DFT results

A substitutional Co atom in Ge (lowest formation energy configuration for each q) was studied in hybrid DFT (HSE06), where its relaxation volume ΔV$_{rel}$ of the -1 charge state, Fermi energy at the valence band edge equals -1.2 Å³, its relaxation volume in charge state -1 with the Fermi level at the conduction band minimum equals -9.3 Å³, its biaxial strain coefficient of the formation energy ((001) plane, tensile strain positive) in charge state -1, Fermi energy at the valence-band maximum equals 7 meV/%, its strain derivative of the defect formation energy for uniaxial stress along [110] (tensile strain positive), charge state -1, E$_{F}$ at the VBM, minimum over defect orientations equals -22 meV/% and its max. dE_f/dε over orientations (uniaxial stress ∥ [110], tensile ε > 0, q = -1, E$_{F}$ = E$_{VBM}$) equals 29 meV/%.
the gas-phase DEA reaction CH$_{2}$FO + e⁻ → HCOF⁻ + H (parent molecule: fluoromethoxy radical) was studied in PBE0-D3(BJ)//ωB97X-D3(BJ) (remark: not checked against measurements), where its thermochemical onset at 0 K equals 1.07 eV.
Within r2SCAN + Boltzmann transport with electron-phonon scattering, Heusler LuCu2In (Fm-3m) (remark: this method missed its lab check on Hall coefficients for a constant mean free path; may not be converged; the functionals disagree on the Hall coefficient's sign) is found to have an ordinary low-field Hall coefficient R$_{H}$ at 295 K (negative for electrons) of -0.047 ×10⁻¹⁰ m³/C.
Within B3LYP-D4/C-PCM, the fourth intermediate in the aqueous cleavage of the Si-N bond of Si(NHSiH3)(NH2)2-NHSiH3 (a cluster model of silicon nitride) by water (helped by H3PO4) (3 further explicit waters, etchant at 1 mol/L, associative path; at this point: adduct) is found to have a Si–N distance to the leaving group of 1.942 Å, a length of the new Si-O bond of 1.652 Å and an angle between the newly formed bond and the leaving-group bond of 85 degrees.